At the HSE06 level, N_O in low-density a-InGaZnO₄ (5.53 g/cm³) (at an O site originally bonded to Zn at 2.07 Å, In at 2.09 Å, In at 2.15 Å, Zn at 2.17 Å, Fermi level at the conduction band minimum, against ½N2 and ½O2) (remark: a learned potential made the glass; not checked against measurements, and a related check on crystals missed; one site in one model) shows an energy of formation for charge state +1 of 5.77 eV and an energy of formation for charge state -1 of 4.01 eV.
At the r²SCAN ΔSCF on r²SCAN+rVV10 geometries level, an N atom (in C10H24MoN3; bonded to C and Mo; accepting an H bond from O; one of 2 alike) of the adsorbed product of the step O-H* + Mo(NtBu)2(NMe2)2 → O-Mo(NtBu)2(NMe2)* + HNMe2 on α-cristobalite SiO₂(101) surface with 4.9 single silanol groups per nm² (coverage 0.61 × 10¹⁴ cm⁻²) (remark: not checked against measurements; the product may have lower forms) shows a core-level N 1s binding-energy shift (relative to N bonded to C and Mo in gaseous Mo(NtBu)2(NMe2)2) of 0.71 eV, an initial-state part of the N 1s shift (relative to N bonded to C and Mo in gaseous Mo(NtBu)2(NMe2)2) of 1.16 eV and a final-state (screening) part of the N 1s shift (relative to N bonded to C and Mo in gaseous Mo(NtBu)2(NMe2)2) of -0.45 eV.